Calculated properties

We ran r2SCAN on Sn4SiGe3 (Cm) (+1% uniaxial strain along [001]) and found that its a-axis length is 16.04 Å, its b-axis length is 4.289 Å, its length of lattice vector c is 7.507 Å, its crystal density is 5.245 g cm⁻³, its ⟨dNN⟩ is 2.544 Å and its shortest Sn–X distance (X in the first shell) is 2.625 Å.
When ordered ScTe₀.₅Se₀.₅ (P6̄m2) (ε_[0001] = +1.5%, uniaxial) is calculated with r2SCAN, the a-axis length is 3.931 Å, the length of lattice vector c is 6.919 Å, the crystal density is 5.317 g cm⁻³, the ⟨dNN⟩ is 2.819 Å, the shortest Se–X distance (X in the first shell) is 2.783 Å and the first-shell Se bond distance (max.) is 2.783 Å.
When GaAl₃In₂As₄P₂ (Cm) (pressure: 4 GPa) is calculated with HSE06, the a-axis length is 20.87 Å, the b-axis length is 3.995 Å, the length of lattice vector c is 6.916 Å, the crystal density is 4.530 g cm⁻³, the ⟨dNN⟩ is 2.426 Å and the shortest P–X distance (X in the first shell) is 2.402 Å.
We ran r2SCAN on ordered AlAs₀.₄Sb₀.₆ (Imm2) and found that its a-axis length is 4.228 Å, its b-axis length is 21.19 Å, its length of lattice vector c is 5.955 Å, its crystal density is 4.047 g cm⁻³ and its ⟨dNN⟩ is 2.541 Å.
We ran HSE06+D3 on InSe (C2/m) and found that its a-axis length is 11.53 Å, its b-axis length is 4.075 Å, its length of lattice vector c is 5.101 Å, its crystal density is 5.705 g cm⁻³, its ⟨dNN⟩ is 2.664 Å and its conventional unit cell angle β is 109.6 °. In the lab, InSe (phase not stated) shows a density of 5.55 g/cm³.
When BaTiV2O8 (C2/m) is calculated with HSE06, the a-axis length is 8.906 Å, the b-axis length is 5.551 Å, the length of lattice vector c is 7.540 Å, the crystal density is 3.701 g cm⁻³, the ⟨dNN⟩ is 1.793 Å and the conventional unit cell angle β is 92.38 °.
When GaSiO₃ (P3̄1m) is calculated with r2SCAN, the a-axis length is 4.656 Å, the length of lattice vector c is 6.082 Å, the crystal density is 4.241 g cm⁻³ and the ⟨dNN⟩ is 1.802 Å.
When Al₂GaScN₄ (Cmmm) (pressure: 8 GPa) is calculated with r2SCAN, the a-axis length is 5.895 Å, the b-axis length is 8.344 Å, the length of lattice vector c is 2.971 Å, the crystal density is 5.105 g cm⁻³, the ⟨dNN⟩ is 2.068 Å and the shortest Ga–X distance (X in the first shell) is 2.041 Å.